DFT results

Ir(CH₂CHCH₂)(CO)₃* + O* → Ir(CO)₃* + CH₂CH(CH₂)O* over Ir(211) at an O precoverage of 7.7 per nm², slab cell with a surface area of 1.82 nm² | optB88-vdW//rev-vdW-DF2 (remark: the same calculation in rev-vdW-DF2 missed its lab check on clean surfaces' barriers; the clean surface was searched harder than the layer; an earlier saddle may be higher; the clean surface's cell may differ in width; the clean surface's value is doubtful) | coverage-induced shift of the transition-state energy from its clean-surface value, both relative to the gas phase: 2.67 eV